Computed values

At the transition-state theory on ωB97M-V//r²SCAN+rVV10 level, the reaction NH3(g) + CH3* → NH2* + CH4(g) (exchange with a surface group; the molecule's H atom bonds to the surface group's C atom, and the rest of the molecule stays on the surface) at a surface Ga atom on otherwise hydrogen-covered (0001) face of GaN subjected to −1.5% strain parallel to the surface (H on three top atoms in four, a neighbouring Ga bears H, 1.02 nm² cell) (remark: not checked against measurements) shows a log10 of the rate of crossing the barrier in s⁻¹ (from the gas at 1 Torr, per free site, 700 °C) of 3.4, a log10 of the rate of crossing the barrier in s⁻¹ (from the gas at 1 Torr, per free site, 900 °C) of 3.2, a log10 of the rate of crossing the barrier in s⁻¹ (from the gas at 1 Torr, per free site, 1100 °C) of 3.0, a log10 of the rate constant of crossing the barrier in s⁻¹ (from the adsorbed state, 700 °C) of 5.0, a log10 of the rate constant of crossing the barrier in s⁻¹ (from the adsorbed state, 900 °C) of 6.4 and a log10 of the rate constant of crossing the barrier in s⁻¹ (from the adsorbed state, 1100 °C) of 7.4.
At the transition-state theory on HSE06-D3(BJ)//r²SCAN+rVV10 level, the reaction GeH4(g) + H* → GeH3* + H2(g) (exchange with a surface group; the molecule's Ge atom gives one of its own H atoms to the leaving group, and takes the surface's) at a surface Si atom on H-terminated Si(001)-(2×1) with a subsurface P neighbour (one atom, just below the reaction site) (2.36 nm² cell) (remark: not checked against measurements; its electronic state is in doubt) shows a log10 of the rate of crossing the barrier in s⁻¹ (from the gas at 1 Torr, per free site, 400 °C) of -9.0, a log10 of the rate of crossing the barrier in s⁻¹ (from the gas at 1 Torr, per free site, 600 °C) of -5.7, a log10 of the rate of crossing the barrier in s⁻¹ (from the gas at 1 Torr, per free site, 800 °C) of -3.6, a log10 of the rate of crossing the barrier in s⁻¹ (from the gas at 1 Torr, per free site, 1000 °C) of -2.1, a log10 of the rate constant of crossing the barrier in s⁻¹ (from the adsorbed state, 400 °C) of -1.8 and a log10 of the rate constant of crossing the barrier in s⁻¹ (from the adsorbed state, 600 °C) of 1.8.
At the transition-state theory on r²SCAN+rVV10 level, the ligand transfer F* + TiCl4 → Cl* + TiFCl3, which hands Cl to a top Zr atom (originally bonded to 6 F; already with 2 Cl in place of as many F) on β-ZrF4(100) (1.54 nm² cell) (remark: this method missed its lab check on barriers; a higher saddle may lie on the way; other bonds change too; the barrier may be largely the molecule's release from another site; the products lie above the transition state; the saddle may be that of another motion) shows a log10 of the rate of crossing the barrier in s⁻¹ (from the gas at 1 Torr, per free site, 250 °C) of 3.8, a log10 of the rate of crossing the barrier in s⁻¹ (from the gas at 1 Torr, per free site, 350 °C) of 3.2, a log10 of the rate constant of crossing the barrier in s⁻¹ (from the adsorbed state, 150 °C) of 7.9, a log10 of the rate constant of crossing the barrier in s⁻¹ (from the adsorbed state, 250 °C) of 8.7 and a log10 of the rate constant of crossing the barrier in s⁻¹ (from the adsorbed state, 350 °C) of 9.3.
According to transition-state theory on HSE06-D3(BJ)//r²SCAN+rVV10, the reaction Ga(CH3)3(g) → Ga(CH3)2* + CH3* (dissociative adsorption; Ga(CH3)2 goes to the Sb atom and CH3 to the Ga atom) at two bonded surface atoms (bare Ga and bare Sb) on clean GaSb(110) (1.58 nm² cell) (remark: r2SCAN+rVV10 missed its lab check on barriers) has a log10 of the rate of crossing the barrier in s⁻¹ (from the gas at 1 Torr, per free site, 550 °C) of 3.7, a log10 of the rate of crossing the barrier in s⁻¹ (from the gas at 1 Torr, per free site, 700 °C) of 3.1, a log10 of the rate constant of crossing the barrier in s⁻¹ (from the adsorbed state, 400 °C) of 10.0, a log10 of the rate constant of crossing the barrier in s⁻¹ (from the adsorbed state, 550 °C) of 10.3 and a log10 of the rate constant of crossing the barrier in s⁻¹ (from the adsorbed state, 700 °C) of 10.6.
At the transition-state theory on r²SCAN+rVV10 level, the reaction O-WF5* + AcOH → O-WF4(OAc)* + HF (co-reactant's ligand exchange; following O-H* + WF6 → O-WF5* + HF; the grafted W is bonded to one O of the surface) on SiO2(101) (α-cristobalite, 4.9 single silanols/nm²) (1.63 nm² cell) (remark: this method missed its lab check on barriers; a lower path may exist; the products lie above the transition state) shows a log10 of the rate of crossing the barrier in s⁻¹ (from the gas at 1 Torr, per free site, 200 °C) of -1.5, a log10 of the rate of crossing the barrier in s⁻¹ (from the gas at 1 Torr, per free site, 300 °C) of -1.4, a log10 of the rate of crossing the barrier in s⁻¹ (from the gas at 1 Torr, per free site, 400 °C) of -1.2, a log10 of the rate constant of crossing the barrier in s⁻¹ (from the adsorbed state, 100 °C) of -1.8, a log10 of the rate constant of crossing the barrier in s⁻¹ (from the adsorbed state, 200 °C) of 1.0 and a log10 of the rate constant of crossing the barrier in s⁻¹ (from the adsorbed state, 300 °C) of 2.7.
According to transition-state theory on rev-vdW-DF2//r²SCAN+rVV10, the etch step CF4(g) → CF3 (on 1 O and 1 Sr) + F (on 4 Sr and 1 Ti), with the surface's Ti-O, Sr-O and Sr-O parted (CF4 breaking its C-F bond) on clean SrO-terminated (001) surface of tetragonal SrTiO3 (1.21 nm² cell) (remark: not checked against measurements) has a log10 of the rate of crossing the barrier in s⁻¹ (from the gas at 1 Torr, per free site, 25 °C) of -18.5, a log10 of the rate of crossing the barrier in s⁻¹ (from the gas at 1 Torr, per free site, 250 °C) of -9.5, a log10 of the rate of crossing the barrier in s⁻¹ (from the gas at 1 Torr, per free site, 600 °C) of -4.5, a log10 of the rate constant of crossing the barrier in s⁻¹ (from the adsorbed state, 25 °C) of -11.2 and a log10 of the rate constant of crossing the barrier in s⁻¹ (from the adsorbed state, 250 °C) of -1.2.
At the transition-state theory on ωB97M-V//r²SCAN+rVV10 level, the ligand transfer F* + AlCl(CH3)2 → CH3* + AlFCl(CH3), which hands CH3 to a top Si atom (originally bonded to 3 N and 1 F) on F/NH-terminated β-Si3N4(0001) (6.0 F/nm², 6.0 NH/nm²) (1.50 nm² cell) (remark: r2SCAN+rVV10 missed its lab check on barriers; a higher saddle may lie on the way) shows a log10 of the rate of crossing the barrier in s⁻¹ (from the gas at 1 Torr, per free site, 150 °C) of -12.8, a log10 of the rate of crossing the barrier in s⁻¹ (from the gas at 1 Torr, per free site, 250 °C) of -10.6, a log10 of the rate of crossing the barrier in s⁻¹ (from the gas at 1 Torr, per free site, 350 °C) of -9.1, a log10 of the rate constant of crossing the barrier in s⁻¹ (from the adsorbed state, 150 °C) of -10.4, a log10 of the rate constant of crossing the barrier in s⁻¹ (from the adsorbed state, 250 °C) of -6.3 and a log10 of the rate constant of crossing the barrier in s⁻¹ (from the adsorbed state, 350 °C) of -3.5.
At the transition-state theory on RPBE//r²SCAN+rVV10 level, the etch step (*Ge)2(*GeH)Si(OH) + H2O(g) → (*Ge)2Si(OH)2 + *GeH2 (H2O breaking the Si-Ge dimer bond) on dimerized Si0.5Ge0.5(100) with OH at the Si end and H at the Ge end of each dimer, on alternating sides of the row (at the Si that starts bonded to O at 1.66, Ge at 2.39, Ge at 2.39 and Ge at 2.46 Å, whose 2.46 Å bond breaks, 1.22 nm² cell) (remark: r2SCAN+rVV10 missed its lab check on barriers; one random arrangement of the alloy) shows a log10 of the rate of crossing the barrier in s⁻¹ (from the gas at 1 Torr, per free site, 25 °C) of -19.3, a log10 of the rate of crossing the barrier in s⁻¹ (from the gas at 1 Torr, per free site, 250 °C) of -10.1, a log10 of the rate of crossing the barrier in s⁻¹ (from the gas at 1 Torr, per free site, 600 °C) of -5.1, a log10 of the rate constant of crossing the barrier in s⁻¹ (from the adsorbed state, 25 °C) of -12.3 and a log10 of the rate constant of crossing the barrier in s⁻¹ (from the adsorbed state, 250 °C) of -1.6.
At the transition-state theory on RPBE//r²SCAN+rVV10 level, the etch step (*N)(*O)2Si(NH2) + H2O(g) → (*O)2Si(NH2)(OH) + *NH (H2O breaking the Si-N back bond) on non-crystalline Si2N2O with functional groups at areal densities of 1.7 nm⁻² (NH2), 3.4 nm⁻² (OH) and 3.4 nm⁻² (NH) (at the Si that starts bonded to O at 1.63, O at 1.64, N at 1.71 and N at 1.72 Å, whose 1.72 Å bond breaks, 1.18 nm² cell) (remark: r2SCAN+rVV10 missed its lab check on barriers; a higher saddle may lie on the way; its edge-sharing tetrahedra may be unusually reactive; one patch of a glass that a learned potential made; one site of one small amorphous model; the surface is metastable, as it has a lower form) shows a log10 of the rate of crossing the barrier in s⁻¹ (from the gas at 1 Torr, per free site, 250 °C) of -9.8, a log10 of the rate of crossing the barrier in s⁻¹ (from the gas at 1 Torr, per free site, 600 °C) of -5.1, a log10 of the rate constant of crossing the barrier in s⁻¹ (from the adsorbed state, 25 °C) of -11.1 and a log10 of the rate constant of crossing the barrier in s⁻¹ (from the adsorbed state, 250 °C) of -1.0.
According to transition-state theory on rev-vdW-DF2//r²SCAN+rVV10, the etch step (*Si)2(*SiI)SiI + HF(g) → (*Si)2(*SiI)SiF + HI(g) (HF replacing I) on Si(100)-(2×1):I with one I per dimer atom (1.18 nm² cell) (remark: r2SCAN+rVV10 missed its lab check on barriers; includes the strain of a crowded layer) has a log10 of the rate of crossing the barrier in s⁻¹ (from the gas at 1 Torr, per free site, 25 °C) of -10.8, a log10 of the rate of crossing the barrier in s⁻¹ (from the gas at 1 Torr, per free site, 250 °C) of -5.0, a log10 of the rate of crossing the barrier in s⁻¹ (from the gas at 1 Torr, per free site, 600 °C) of -1.7, a log10 of the rate constant of crossing the barrier in s⁻¹ (from the adsorbed state, 25 °C) of -5.2 and a log10 of the rate constant of crossing the barrier in s⁻¹ (from the adsorbed state, 250 °C) of 1.8.
At the transition-state theory on HSE06-D3(BJ)//r²SCAN+rVV10 level, the etch step *Ti + *OH + HCl(g) → *Ti-Cl + H2O(g) (HCl turning OH into H2O) on anatase TiO2(001) hydroxylated to 4.7 terminal OH per nm² (1.28 nm² cell) (remark: not checked against measurements; the products lie above the transition state) shows a log10 of the rate of crossing the barrier in s⁻¹ (from the gas at 1 Torr, per free site, 25 °C) of 0.9, a log10 of the rate of crossing the barrier in s⁻¹ (from the gas at 1 Torr, per free site, 250 °C) of 1.2, a log10 of the rate of crossing the barrier in s⁻¹ (from the gas at 1 Torr, per free site, 600 °C) of 1.4, a log10 of the rate constant of crossing the barrier in s⁻¹ (from the adsorbed state, 25 °C) of 2.4, a log10 of the rate constant of crossing the barrier in s⁻¹ (from the adsorbed state, 250 °C) of 6.4 and a log10 of the rate constant of crossing the barrier in s⁻¹ (from the adsorbed state, 600 °C) of 8.5.
According to transition-state theory on ωB97M-V//r²SCAN+rVV10, the ligand transfer F* + B(CH3)3 → CH3* + BF(CH3)2, which hands CH3 to a top Hf atom (originally bonded to 6 F) on amorphous HfF4 (1.39 nm² cell) (remark: r2SCAN+rVV10 missed its lab check on barriers; a lower path may exist; one site of one small amorphous model; the products lie above the transition state) has a log10 of the rate of crossing the barrier in s⁻¹ (from the gas at 1 Torr, per free site, 150 °C) of -3.6, a log10 of the rate of crossing the barrier in s⁻¹ (from the gas at 1 Torr, per free site, 250 °C) of -3.1, a log10 of the rate of crossing the barrier in s⁻¹ (from the gas at 1 Torr, per free site, 350 °C) of -2.7, a log10 of the rate constant of crossing the barrier in s⁻¹ (from the adsorbed state, 150 °C) of 4.0, a log10 of the rate constant of crossing the barrier in s⁻¹ (from the adsorbed state, 250 °C) of 5.3 and a log10 of the rate constant of crossing the barrier in s⁻¹ (from the adsorbed state, 350 °C) of 6.2.